When a defect pair of the hydrogen interstitial and the hydrogen interstitial (H$_\text{i}$–H$_\text{i}$) in 4H-silicon carbide (4H polytype, charge -1, spin 1/2, about C1 symmetry, nucleus: C with 4 Si at 1.88 to 1.95 Å and 1 H at 2.10 Å, 2.1 Å from the atom with the most spin) is calculated with DD-PBE0 on HSE06 geometries (remark: this charge is never the stable one), the A$_{iso}$(¹³C) is 22.5 MHz, the dipolar ¹³C hyperfine coupling constant T (A∥ = a$_{iso}$ + 2T) is 4.05 MHz and the Voronoi spin population of the atom is 0.038 electrons.